Q: What does r2SCAN give for the (10$\bar{1}$1) surface plane of trigonal Ba$_2$Fe$_3$LaO$_9$ [P$\bar{3}$m1] (terminated by half a plane of FeO$_2$, with Ba beneath and, on the other side, terminated by half a plane of FeO$_2$, with LaO, FeO$_2$ and BaO beneath)?
A: The directionally averaged mean tensile surface stress f is -0.5 N/m.

Task: estimate the r2SCAN+rVV10 result for the (100) surface plane of cubic perovskite Cl$_3$PbRb (RbCl-terminated, with PbCl$_2$ beneath and, on the other side, PbCl$_2$-terminated, with RbCl beneath).
Answer: directionally averaged mean tensile surface stress f 0.1 N/m